First-principles data

| Compound | Symmetry | System | Theory | Remark | ¹³⁹La isotropic hyperfine coupling constant [MHz] | Anisotropic HF constant b of ¹³⁹La (defined by A∥ = a + 2b) [MHz] |
|---|---|---|---|---|---|---|
| hexagonal La2O3 | P-3m1 | Y on La's site next to interstitial H, charge 0, spin 1/2, about Cs symmetry, nucleus: La with 7 O at 2.36 to 2.76 Å, 4.81 Å from the atom with the most spin, mean of 2 alike | DD-PBE0 on HSE06 geometries | this charge is never the stable one; the isotropic part lacks core polarization | 23.7 | 3.73 |